Computed values

With PBEsol, we obtain for Hg_Tl in Tl3TaS4 [I-43m] (1/12 substitution) a net spin moment of the cell of 1 μB and a largest spin moment on one atom of 0.251 μB.

Calculations on the (100) face of HfGeSe [P4/nmm] (7.4-Å-thick slab) with HSEsol+SOC yield a calculated band gap of 0.17 eV.

With r2SCAN, we obtain for CaFeO2Cl [C2/m] a magnetic moment of 1.00 μB per atom.

With PBEsol, we obtain for the (100) face of SnTe3 [P4/nmm] (6.6-Å-thick slab) a surface energy of 0.33 J/m².

Calculations on W with HISS yield a density of states within about 0.4 eV of the Fermi level of 0.272 states/eV per atom.

With PET-MAD-S 1.6 (machine-learned potential), we obtain for Nb_Pd^{×} (site 5 of 5) in NbPd14Ag [P4/mmm] (32-atom cell, μ_i = μ_i(pure element)) a formation energy of -1.71 eV.

With HSE06, we obtain for Ir_Rh in ScRh2CoC [P4/mmm] (1/12 substitution) a density of states within about 0.4 eV of the Fermi level of 0.170 states/eV per atom.

Calculations on Pb2Sn2SeS3 [Cmmm] with CAM-B3LYP yield a volume of 27.5 Å³ per atom.